Computed values

At the HSE level, the (100) surface of Mg2Au3Ag4 [C2/m] (8.7 Å film) (remark: doubtful: it includes the strain energy of another functional's geometry) shows a surface energy of 1.0 J/m².

At the PET-OMat-S (machine-learned potential) level, a (11-20)-oriented rhombohedral ordered Mg0.5Cd0.5Te surface [No. 160] (film 11.4 angstroms in thickness) shows a surface energy of 0.3 J/m².

At the HISS level, a (11-20)-oriented rhombohedral InAl3BAs5 surface [No. 160] (film 7.9 angstroms in thickness) (remark: doubtful: it includes the strain energy of another functional's geometry) shows a surface energy of 0.6 J/m².

According to GGA-PBEsol, the (100) surface of GdNiO3 [Pnma] (10.9 Å film) has a surface energy of 1.3 J/m².

At the SevenNet-0+D3(BJ) (machine-learned potential) level, a (010)-oriented monoclinic Cs2Cd2OSe2 surface [No. 12] (film 4.3 angstroms in thickness) shows a surface energy of 0.3 J/m².

At the r²SCAN level, a (110)-oriented tetragonal Nb8Ni surface [No. 139] (film 6.8 angstroms in thickness) shows a surface energy of 2.5 J/m².

At the SevenNet-0 (machine-learned potential) level, a (10-10)-oriented rhombohedral Zr3O surface [No. 167] (film 6.5 angstroms in thickness) shows a surface energy of 1.6 J/m².

At the HSE level, a (11-20)-oriented trigonal La3P2S surface [No. 164] (film 8.4 angstroms in thickness) (remark: doubtful: it includes the strain energy of another functional's geometry) shows a surface energy of 1.2 J/m².

According to GGA-PBEsol, the (11-20) surface of CsCaSbBr6 [P312] (11.0 Å film) has a surface energy of 0.2 J/m².

At the r²SCAN level, a (100)-oriented orthorhombic InAlPAs surface [No. 31] (film 4.1 angstroms in thickness) shows a surface energy of 0.6 J/m².

At the GGA-PBEsol level, the (100) surface of Nb3WMo2 [Cmmm] (4.5 Å film) (remark: doubtful: the cells may differ in a second way, such as a distortion that only some of them made, so their differences needn't come from the stated change) shows a surface energy of 2.9 J/m².

At the r²SCAN level, a (001)-oriented orthorhombic LuSn2 surface [No. 63] (film 6.4 angstroms in thickness) shows a surface energy of 1.0 J/m².

At the PET-OMAD-S (machine-learned potential) level, a (100)-oriented orthorhombic TiW2NbO8 surface [No. 35] (film 10.1 angstroms in thickness) shows a surface energy of 1.2 J/m².

According to GGA-PBEsol, a (100)-oriented monoclinic ordered Ba0.2Ca0.8Te surface [No. 12] (film 13.1 angstroms in thickness) has a surface energy of 0.7 J/m².

According to MACE-MPA-0 (machine-learned potential), the (001) surface of KCl3 [P-1] (15.2 Å film) has a surface energy of 0.0 J/m².

At the AM05 level, a (11-20)-oriented rhombohedral MgCd3S2Se2 surface [No. 160] (film 10.5 angstroms in thickness) (remark: doubtful: it includes the strain energy of another functional's geometry) shows a surface energy of 0.4 J/m².

At the PBEsol+D3(BJ) level, a (100)-oriented tetragonal Mg2AgAlS4 surface [No. 121] (film 11.3 angstroms in thickness) (remark: doubtful: it includes the strain energy of another functional's geometry) shows a surface energy of 1.2 J/m².

According to HSE, a (100)-oriented monoclinic Ti6CN2O3 surface [No. 12] (film 12.8 angstroms in thickness) (remark: doubtful: it includes the strain energy of another functional's geometry) has a surface energy of 1.4 J/m².

According to GGA-PBEsol, a (100)-oriented tetragonal InGa4P2As3 surface [No. 119] (film 6.0 angstroms in thickness) has a surface energy of 0.8 J/m².

According to WC, a (010)-oriented orthorhombic Sc6PtCu5 surface [No. 65] (film 6.8 angstroms in thickness) (remark: doubtful: it includes the strain energy of another functional's geometry) has a surface energy of 1.7 J/m².

According to HISS, a (11-20)-oriented hexagonal Mg4Rh2SnGe surface [No. 187] (film 11.0 angstroms in thickness) (remark: doubtful: it includes the strain energy of another functional's geometry) has a surface energy of 1.2 J/m².

At the r²SCAN level, a (100)-oriented orthorhombic HfGa2 surface [No. 65] (film 7.9 angstroms in thickness) shows a surface energy of 1.7 J/m².

According to r2SCAN+D3(BJ), a (010)-oriented orthorhombic V3Cu surface [No. 65] (film 9.7 angstroms in thickness) has a surface energy of 3.1 J/m².

At the PET-OMat-S (machine-learned potential) level, a (001)-oriented orthorhombic Sc3BiTe2 surface [No. 71] (film 18.6 angstroms in thickness) shows a surface energy of 0.6 J/m².